Computed values

1. GaAl₃N₂Sb₂ in P3m1: vdW-DF-cx (remark: doubtful: it includes the strain energy of another functional's geometry) E_f -0.35 eV per atom
2. Mg₄SeTe₃ in R3m: PBEsol (remark: doubtful) direction-averaged lattice contribution to the thermal conductivity at room temperature 6.407 W/(m K), isotropic average of the lattice thermal conductivity tensor at room temperature in the absence of isotopic disorder 6.609 W/(m K)
3. Y₆Cu₂AlIn₃ in I4mm: PET-MAD-S 1.6 (machine-learned potential) volume per atom 24.2 Å³ per atom
4. Ga₆Si₅ in R-3c: PBEsol stiffness matrix element C33 158.1 GPa, stiffness matrix element C44 51.78 GPa, ν (Hill average) 0.230, isotropic aggregate VP 5.694 km/s, shear sound speed (polycrystalline) 3.372 km/s, Debye temperature from elastic constants 419.4 K